Zr₂TiS₃Se₃, Ta(Zr) center (next to 3 S and 3 Se) in a sheet, 1 in 6
functional: TM
work function: 5.3 eV

CaVB₄ in P6/mmm, hexagonal, (112̄0) surface plane, 7.6 Å film
functional: r2SCAN
work function: 3.4 eV

NbMoN₂ in P6₃/mmc, hexagonal, (112̄0) surface plane, 7.2 Å film
functional: MS-B86bl
work function: 3.6 eV

Pd2In in Pnma, (010) surface, 4.2 Å film
functional: PBEsol
remark: doubtful: the cells may differ in a second way, such as a distortion that only some of them made, so their differences needn't come from the stated change
work function: 4.6 eV

HgI₂, In(Hg) center in a sheet, 1 in 8
functional: HSE06
remark: doubtful: the k-mesh, or the interpolation on it, may be too coarse
work function: 4.9 eV

AgInBi in F-43m, (110) surface, 9.6 Å film
functional: HSE06
work function: 4.1 eV

Hf₅Ru₄Ni in P4/mmm, tetragonal, (110) surface plane, 9.0 Å film
functional: PBEsol
work function: 4.4 eV

ScInO in R-3m, (11-20) surface, 10.3 Å film
functional: r2SCAN
work function: 3.0 eV